[DFT (r2SCAN)] NaGdTi2O6 (space group Pmn21): mean atomic spin moment of gadolinium including its induced spin density = 7 μB
[DFT (r2SCAN)] CaGe2NbO7 (space group C2): mean atomic spin moment of niobium including its induced spin density = 1 μB